Pt1 Ta1 in P4/mmm, #123 / r2SCAN+SOC / mean atomic volume: 16.1 Å3/atom
O5 Ru2 in C2/c, #15, carbon atom occupying an oxygen lattice site (site 3 of 3), sublattice concentration 1/20 / DFT (PBEsol) / energy of substitution: 4.46 eV
B2 Cr1 W1 in I41md, #109, (100) facet, thickness t = 4.5 Å / r2SCAN meta-GGA (remark: doubtful: it includes the strain energy of another functional's geometry) / γ_surf: 3.77 J/m^2
Bi1 In3 S6 in P21/m, #11, (010) facet, thickness t = 5.8 Å / HISS+SOC (remark: doubtful: it includes the strain energy of another functional's geometry) / γ_surf: 0.61 J/m^2